Hg2Cd2Se3Te (P3m1, no. 156) by r2SCAN -> a-axis length 4.429 Å, cell parameter along the c axis 14.48 Å
SnIn2MgAs4 (I-42m, no. 121), Ca_Mg, on 1 of 4 sublattice sites by r2SCAN -> a-axis length 6.157 Å, cell parameter along the c axis 12.07 Å, doped-site bond distance d_avg, averaged over the 4 nearest neighbours 2.800 Å, change in cell volume per atom 1.928 %
Cu2BaO4 (I4_1/a, no. 88), S_O, on 1 of 16 sublattice sites by r2SCAN -> a-axis length 6.360 Å, cell parameter along the c axis 9.582 Å, doped-site bond distance d_avg, averaged over the 2 nearest neighbours 2.126 Å, change in cell volume per atom 3.801 %
Sn3Si5Ge8 (I-4, no. 82), Sb_Si (site 3 of 3), on 1 of 10 sublattice sites by r2SCAN -> a-axis length 5.834 Å, cell parameter along the c axis 22.87 Å, doped-site bond distance d_avg, averaged over the 4 nearest neighbours 2.676 Å, change in cell volume per atom 2.307 %
chalcopyrite cadmium germanium arsenide, Mg_Ge, on 1 of 8 sublattice sites by r2SCAN -> a-axis length 5.943 Å, cell parameter along the c axis 11.55 Å, doped-site bond distance d_avg, averaged over the 4 nearest neighbours 2.578 Å, change in cell volume per atom 0.966 %
scheelite-type yttrium orthovanadate, Ni_V, Ni doping level: 10% by HSE06 -> a-axis length 5.018 Å, cell parameter along the c axis 11.21 Å
Ag4Ti (C2/m, no. 12) by r2SCAN -> a-axis length 9.196 Å, cell parameter along the b axis 3.980 Å, cell parameter along the c axis 6.500 Å
zircon-type scandium vanadate, Nb_V, on 1 of 6 sublattice sites by r2SCAN -> a-axis length 6.794 Å, cell parameter along the c axis 6.204 Å, doped-site bond distance d_avg, averaged over the 4 nearest neighbours 1.829 Å, change in cell volume per atom 1.818 %
BiSb3S2Te4 (Pm) by HSE06+D3 -> a-axis length 7.405 Å, cell parameter along the b axis 4.167 Å, cell parameter along the c axis 10.35 Å, ρ 6.132 g cm⁻³, nearest-neighbor distance averaged over all atoms 2.780 Å, lattice angle β of the conventional cell 103.0 °
Sc3BPb (R-3m, no. 166), Mg_Pb, on 1 of 7 sublattice sites by r2SCAN -> a-axis length 6.630 Å, cell parameter along the c axis 8.126 Å, doped-site bond distance d_avg, averaged over the 12 nearest neighbours 3.320 Å, change in cell volume per atom 0.756 %
Al2Ga3N2P3 (I-4m2, no. 119) by r2SCAN -> a-axis length 3.587 Å, cell parameter along the c axis 24.94 Å, ρ 3.976 g cm⁻³, nearest-neighbor distance averaged over all atoms 2.133 Å, mean interatomic distance between nitrogen and its 4 nearest neighbouring atoms 2.036 Å
Cu2TaTiGe4 (P4mm, no. 99) by r2SCAN -> a-axis length 3.661 Å, cell parameter along the c axis 8.903 Å
Cs2TeI6 (cesium hexaiodotellurate) (Fm-3m, no. 225) by r2SCAN -> a-axis length 11.90 Å; vs experiment: a = 11.72 Å (cubic)
In2Pt4LaCa (P-6m2, no. 187), Pd_Pt (next to 3 Ca, 3 In, 1 La and 4 Pt), on 1 of 16 sublattice sites by r2SCAN -> a-axis length 4.604 Å, cell parameter along the c axis 9.225 Å, doped-site bond distance d_avg, averaged over the 11 nearest neighbours 2.976 Å, change in cell volume per atom 0.063 %
Hf3Ti2In3 (P63/mcm), Mg substituting for In, 16.7% Mg by r2SCAN -> a-axis length 8.281 Å, cell parameter along the c axis 5.555 Å, doped-site bond distance d_avg, averaged over the 11 nearest neighbours 3.000 Å, change in cell volume per atom -0.100 %
PtCo5TaTi (Pmm2, no. 25), vanadium on the tantalum site, on 1 of 4 sublattice sites by r2SCAN -> a-axis length 3.595 Å, cell parameter along the b axis 3.642 Å, cell parameter along the c axis 7.283 Å, doped-site bond distance d_avg, averaged over the 12 nearest neighbours 2.528 Å, change in cell volume per atom -1.129 %
SrCo2Ga2, (100) film, about 10 Å thick by PBEsol -> a-axis length 4.164 Å, cell parameter along the b axis 9.723 Å, nearest-neighbor distance averaged over all atoms 2.448 Å, thickness between the outermost atoms 9.189 Å
SrPd2Sb (Pmmn) by r2SCAN -> a-axis length 4.671 Å, cell parameter along the b axis 7.135 Å, cell parameter along the c axis 5.696 Å, ρ 7.388 g cm⁻³, nearest-neighbor distance averaged over all atoms 2.795 Å, mean interatomic distance between antimony and its 6 nearest neighbouring atoms 2.726 Å
GaNiTa (F-43m, no. 216) by r2SCAN -> a-axis length 5.699 Å
Cu3Pd3Cr, (0001)-oriented slab, around 11 Å in thickness, indices relative to the ordered structure's axes by PBEsol (remark: not the ground state) -> a-axis length 6.952 Å, nearest-neighbor distance averaged over all atoms 2.546 Å, thickness between the outermost atoms 8.799 Å
ScY3La2Te6 (C2/m, no. 12) by PBEsol -> a-axis length 18.94 Å, cell parameter along the b axis 4.309 Å, cell parameter along the c axis 8.760 Å, lattice angle β of the conventional cell 103.3 °
ZrNi2Ge2 (P4/nmm, no. 129) by r2SCAN -> a-axis length 3.842 Å, cell parameter along the c axis 9.889 Å, ρ 8.052 g cm⁻³, nearest-neighbor distance averaged over all atoms 2.424 Å, minimum atomic pair distance r_min 2.265 Å
Sn2AsTe (R-3m, no. 166) by r2SCAN -> a-axis length 4.239 Å, cell parameter along the c axis 21.25 Å, ρ 6.627 g cm⁻³, nearest-neighbor distance averaged over all atoms 2.966 Å, minimum atomic pair distance r_min 2.906 Å
In4Ag2PdBa (R-3m, no. 166), Cu_Pd, on 1 of 4 sublattice sites by r2SCAN -> a-axis length 4.681 Å, cell parameter along the c axis 31.10 Å, doped-site bond distance d_avg, averaged over the 8 nearest neighbours 2.872 Å, change in cell volume per atom -0.195 %
TiAg2K2Se4 (C222, no. 21) by HSE06 -> a-axis length 6.187 Å, cell parameter along the b axis 13.56 Å, cell parameter along the c axis 6.153 Å
RuLaCa2O6 (Pc, no. 7), S_O (site 4 of 6), on 1 of 24 sublattice sites by r2SCAN (remark: not the ground state) -> a-axis length 5.628 Å, cell parameter along the b axis 5.950 Å, cell parameter along the c axis 9.887 Å, average distance from the impurity site to its closest neighbour 2.289 Å, change in cell volume per atom 2.613 %
CdCuAgSiSe4 (I-4, no. 82), Bi_Cd, on 1 of 4 sublattice sites by r2SCAN -> a-axis length 5.976 Å, cell parameter along the c axis 10.93 Å, doped-site bond distance d_avg, averaged over the 4 nearest neighbours 2.854 Å, change in cell volume per atom 1.915 %
NaSnF2Cl (P21/m) by HSE06 -> a-axis length 6.324 Å, cell parameter along the b axis 3.946 Å, cell parameter along the c axis 8.084 Å
Hf2Ti6C5 (Cm) by r2SCAN -> a-axis length 10.78 Å, cell parameter along the b axis 6.207 Å, cell parameter along the c axis 6.175 Å
Zn4STe3 (I-42m, no. 121), Cl_S, on 1 of 4 sublattice sites by r2SCAN -> a-axis length 5.986 Å, cell parameter along the c axis 11.87 Å, doped-site bond distance d_avg, averaged over the 4 nearest neighbours 2.607 Å, change in cell volume per atom 2.103 %
LaPbO2Cl (P21/m) by HSE06 -> a-axis length 6.996 Å, cell parameter along the b axis 4.101 Å, cell parameter along the c axis 8.360 Å, ρ 6.002 g cm⁻³, nearest-neighbor distance averaged over all atoms 2.466 Å, lattice angle β of the conventional cell 107.4 °
zinc-blende beryllium telluride by r2SCAN -> a-axis length 5.657 Å; vs experiment: a = 5.626 Å (sphalerite, 298 K)